{"compound": "melt-quenched amorphous InGaZnO4 (quench rate 3 K/ps)", "system": "O atom (bonded to 2 In, 1 Ga and 1 Zn; 2.69 Å from the defect) at an O vacancy with one H 2.3 Å away (charge -1; as H on metal; the missing O was bonded to 2 In and 1 Ga; the metals nearest to the vacant site are Ga at 1.4 Å, In at 1.8 Å, In at 2.2 Å, Ga at 3.3 Å and Zn at 3.5 Å)", "method": "r2SCAN meta-GGA", "remark": "not checked against measurements; a learned potential made the glass; metals trap two of the electrons, and in HSE06 such forms are almost never as stable as charge +1; without the cell's charged background, about 0.2 eV higher per unit of positive charge; with the core hole its sign may differ", "initial-state O 1s binding-energy shift (relative to its element's mean in the defect-free film) [eV]": -0.38, "initial-state O 1s binding-energy shift (relative to the same atom without the defect) [eV]": -0.35}
{"compound": "zinc-blende Si0.5Ge0.5", "space_group": "F-43m, #216", "system": "W in an interstitial position, an ordered alloy, charge +1, spin 1/2, about C3v symmetry, nucleus: Si with 4 Ge at 2.39 to 2.40 Å, 4.62 Å from the atom with the most spin, mean of 3 alike", "method": "DD-PBE0 on HSE06 geometries", "remark": "sensitive to the k-mesh; the isotropic part lacks core polarization", "isotropic ²⁹Si hyperfine coupling a [MHz]": -5.97, "axial ²⁹Si hyperfine coupling b (A∥ = a + 2b) [MHz]": -0.37}
{"compound": "zircon-type ZrSiO4", "system": "H in an interstitial position adjacent to Al on the Si site, charge -1, spin 1/2, about C1 symmetry, nucleus: Zr with 8 O at 2.17 to 2.34 Å and 1 H at 2.49 Å, with the most spin", "method": "DD-PBE0 on HSE06 geometries", "remark": "hardly checked against measurements for such a metal; this charge is never the stable one; the orbital term is left out, and may be large; the isotropic part lacks core polarization", "axial ⁹¹Zr hyperfine coupling b (A∥ = a + 2b) [MHz]": 26.8}
{"compound": "ordered Hf0.5Zr0.5O2", "space_group": "Pc, #7", "system": "H in an interstitial position adjacent to Al on the Zr site, polar orthorhombic phase, Hf and Zr in alternate (001) planes, charge +1, spin 1/2, about C1 symmetry, nucleus: O with 1 Al at 1.97 Å, 2 Hf at 2.16 to 2.27 Å and 1 Zr at 2.39 Å, 2.53 Å from the atom with the most spin", "method": "HSE06 hybrid DFT", "remark": "a lower, rearranged state exists", "principal ¹⁷O hyperfine value (smallest in size) [MHz]": -0.12, "principal ¹⁷O hyperfine value (middle in size) [MHz]": -0.16, "principal ¹⁷O hyperfine value (largest in size) [MHz]": -11.3, "core-polarization part of the isotropic ¹⁷O hyperfine coupling [MHz]": 2.85}
{"compound": "iridium", "space_group": "Fm-3m, #225", "system": "V randomly substituted for Ir, c = 2.9/100 per lattice site", "method": "DFT (PBEsol)", "density of states at the Fermi level [states/(eV atom)]": 0.89}
{"compound": "baddeleyite-type hafnia", "system": "Nb on the Hf site adjacent to La on the Hf site, charge -1, spin 1/2, about C1 symmetry, nucleus: O with 1 Nb at 2.04 Å and 2 Hf at 2.07 to 2.12 Å, 2.04 Å from the atom with the most spin", "method": "DD-PBE0 on HSE06 geometries", "remark": "the sign means little, as η is near 1", "quadrupole coupling eQVzz/h of ¹⁷O [MHz]": 1.70}
{"compound": "amorphous ZrF4", "system": "reaction ZrI* + F* + SiI4(g) → ZrI2* + SiFI3(g) at a top Zr atom (originally bonded to 6 F), 1.39 nm² cell", "method": "ωB97M-V//r2SCAN+rVV10", "remark": "not checked against measurements; one site of one small amorphous model", "reaction energy of the ligand's uptake [eV]": 0.17}
{"compound": "ferroelectric Pca2_1 ZrO2(001) film sandwiched between W(110) electrodes under short-circuit conditions", "system": "8 cation planes thick, bcc W strained to fit the film, abrupt single-domain model, polarization counted from cubic fluorite, with 1/2 O removed and 1/2 F added for each outermost cation at its top interface, polarized toward the top interface, at the interface that the polarization points toward", "method": "r2SCAN+rVV10", "remark": "not checked against measurements", "greatest height of the film's O beyond its outermost cations [Å]": 0.82}